F-covered TiN(111) with all sites of the next N plane occupied by F, reaction F* + HfCl4 → Cl* + HfFCl3, slab cell with a surface area of 0.93 nm²
functional: r²SCAN+rVV10
length of the new Cl-Ti bond in the product: 2.47 Å